HSE predicts that NbTiBa$_{2}$O$_{6}$ (Fm$\bar{3}$m, #225) (P = 6 GPa) has a density of states within about 0.2 eV of the Fermi level of 0.181 states/eV per atom.
r2SCAN+D3(BJ)-ATM gives C54 TiGe$_{2}$ (+2% (100) biaxial strain) a density of states within about 0.2 eV of the Fermi level of 0.362 states/eV per atom, an energy relative to the unstrained cell of 11.61 meV/atom and a mean in-plane stress, positive in tension of 5.588 GPa.
SG4 gives VTaMo$_{2}$C$_{4}$ (R$\bar{3}$m, #166) a density of states within about 0.2 eV of the Fermi level of 0.518 states/eV per atom.
rVV10 predicts that Pd$_{3}$Cr (Pm$\bar{3}$m, #221) (at the lattice parameters of CrRh$_{3}$) has a density of states within about 0.2 eV of the Fermi level of 1.199 states/eV per atom, a mean Fermi velocity of 2.572 10⁵ m/s, a spin polarisation near the Fermi level of 59.12 % and a largest spin moment on one atom of 2.622 μB.
GGA-PBEsol predicts that rutile RuO$_{2}$ (+3.6% [110]/[001] shear strain) (remark: doubtful: the average over energy may be far from the value at the Fermi level itself, and can even change the other way) has a density of states within about 0.2 eV of the Fermi level of 0.586 states/eV per atom.
r2SCAN+rVV10 predicts that Hf2ZrS3Te3 (P3m1) has a density of states within about 0.2 eV of the Fermi level of 0.213 states/eV per atom, a shear modulus (Hill average) of 21.41 GPa, a Young's modulus (Hill average) of 52.33 GPa, an elastic constant C11 of 102.8 GPa, an elastic constant C12 of 20.13 GPa and an elastic constant C13 of 10.20 GPa.
optB88-vdW predicts that Al$_{2}$Ir$_{5}$La (I4/mmm, #139) (at the lattice parameters of LaPt$_{5}$Al$_{2}$) has a density of states within about 0.2 eV of the Fermi level of 0.744 states/eV per atom.
TM gives Ru$_{2}$TiP$_{2}$ (I4/mmm, #139) (at the lattice parameters of ScRu$_{2}$P$_{2}$) a density of states within about 0.2 eV of the Fermi level of 0.551 states/eV per atom.
HISS gives W$_{3}$Ta (Immm, #71) (+2% (001) biaxial strain) a density of states within about 0.2 eV of the Fermi level of 0.286 states/eV per atom, a mean Fermi velocity of 8.090 10⁵ m/s, an energy relative to the unstrained cell of 19.40 meV/atom and a mean in-plane stress, positive in tension of 9.073 GPa.
MS-B86bl predicts that HfSb2 (I4/mcm) has a density of states within about 0.2 eV of the Fermi level of 0.244 states/eV per atom.
GGA-PBEsol gives FeMn$_{2}$CrTi$_{2}$ (C2/m, #12) (at the lattice parameters of Zr$_{2}$CrMn$_{2}$Fe) (remark: doubtful) a density of states within about 0.2 eV of the Fermi level of 0.939 states/eV per atom, a spin polarisation near the Fermi level of 11.33 % and a largest spin moment on one atom of 1.523 μB.
MS-B86bl gives InHf$_{2}$N (P6$_{3}$/mmc, #194) (+1% (11$\bar{2}$0) biaxial strain) a density of states within about 0.2 eV of the Fermi level of 0.354 states/eV per atom, an energy relative to the unstrained cell of 2.601 meV/atom and a mean in-plane stress, positive in tension of 2.935 GPa.
r²SCAN predicts that OsZrSi (P$\bar{6}$2m, #189) has a density of states within about 0.2 eV of the Fermi level of 0.437 states/eV per atom.
DFT-LDA gives AlCo$_{7}$ (Fm$\bar{3}$m, #225) (+0.75% [001] uniaxial strain) a density of states within about 0.2 eV of the Fermi level of 1.473 states/eV per atom, a spin polarisation near the Fermi level of -57.33 % and a largest spin moment on one atom of 1.418 μB.
optB88-vdW predicts that Al$_{2}$AuNb (P4/mmm, #123) has a density of states within about 0.2 eV of the Fermi level of 0.338 states/eV per atom, a mean Fermi velocity of 4.849 10⁵ m/s, a shear modulus (Hill average) of 61.47 GPa, a Young's modulus (Hill average) of 161.1 GPa, an elastic constant C11 of 208.5 GPa and an elastic constant C12 of 125.9 GPa.
r²SCAN predicts that W5Mo4 (I4/mmm) (-3% biaxial strain in the (100) plane, other dimensions held) has a density of states within about 0.2 eV of the Fermi level of 0.460 states/eV per atom, an energy relative to the unstrained cell of 68.68 meV/atom and a mean in-plane stress, positive in tension of -24.83 GPa.
r²SCAN gives CrV$_{4}$ (R$\bar{3}$m, #166) (+0.75% [11$\bar{2}$0]/[0001] shear strain) a density of states within about 0.2 eV of the Fermi level of 1.313 states/eV per atom, an energy relative to the unstrained cell of 0.144 meV/atom and a shear stress of 0.503 GPa.
r²SCAN predicts that Ti2Mo2C3 (C2/m) (+2.25% biaxial strain in the (001) plane) has a density of states within about 0.2 eV of the Fermi level of 0.398 states/eV per atom, an energy relative to the unstrained cell of 16.63 meV/atom and a mean in-plane stress, positive in tension of 9.826 GPa.
r²SCAN gives Cu$_{2}$Sn$_{3}$Al (Fmm2, #42) (-3.6% [010] uniaxial strain, lateral dimensions fixed) a density of states within about 0.2 eV of the Fermi level of 0.322 states/eV per atom, an energy relative to the unstrained cell of 11.16 meV/atom and a uniaxial stress, positive in tension of -5.452 GPa.
r2SCAN+D3(BJ)-ATM predicts that AlY$_{2}$Si$_{2}$ (Immm, #71) has a density of states within about 0.2 eV of the Fermi level of 0.442 states/eV per atom.
HSE gives Mo3Ag (P2/m) a density of states within about 0.2 eV of the Fermi level of 0.521 states/eV per atom and a mean Fermi velocity of 4.544 10⁵ m/s.
r2SCAN+D3(BJ) predicts that Ti$_{2}$SSe$_{3}$ (Pm, #6) (+1.5% [100] uniaxial strain) has a density of states within about 0.2 eV of the Fermi level of 0.185 states/eV per atom, an energy relative to the unstrained cell of 0.572 meV/atom and a uniaxial stress, positive in tension of 0.557 GPa.
GGA-PBEsol predicts that NiVTi$_{2}$ (P4/mmm, #123) has a density of states within about 0.2 eV of the Fermi level of 1.114 states/eV per atom, a mean Fermi velocity of 3.027 10⁵ m/s, a shear modulus (Hill average) of 47.66 GPa, a Young's modulus (Hill average) of 130.2 GPa, an elastic constant C11 of 200.6 GPa and an elastic constant C12 of 167.4 GPa.
HSE predicts that Ru$_{3}$W$_{5}$ (P4/mmm, #123) has a density of states within about 0.2 eV of the Fermi level of 0.797 states/eV per atom.